Calculated properties

r²SCAN+rVV10 gives MnNa2Ge2Se6 (space group No. 140) a Mn quadrupolar coupling constant C_Q (absolute value) of 16.0 MHz, a highest Mn NQR frequency of 4.81 MHz, an electric field gradient (EFG) V_zz at germanium nuclei of 4.24 ×10²¹ V/m², a Ge quadrupolar asymmetry parameter η_Q of 0.59, a Ge quadrupolar coupling constant C_Q (absolute value) of 20.1 MHz and a highest Ge NQR frequency of 3.25 MHz.
DFT-r2SCAN gives TaNbC (space group P3m1) a bare Drude plasma energy of 3.36 eV, a smallest eigenvalue of the unscreened plasma frequency tensor of 3.26 eV, a lowest plasmon energy ħω_pl of 22.21 eV, a solar absorptance of an opaque sample of 46 %, a daylight transmittance of a 10 nm film of 22 % and a hyperbolic bandwidth of 0.00 eV.
DFT-r2SCAN gives Cu2PdMg2 (space group No. 166) a shear modulus of 35.8 GPa, a tensile modulus of 95.3 GPa, a Poisson coefficient of 0.33, a crystallographic density D_x of 6.38 g/cm3, an inverse volume compressibility of 92.4 GPa and a universal anisotropy index A^U of 3.9.
DFT-r2SCAN gives NpRh3K3S8 (space group No. 166) an effective hole mass parallel to the ab plane of 7.0 m_e and a m_h* (∥ c) of 21 m_e.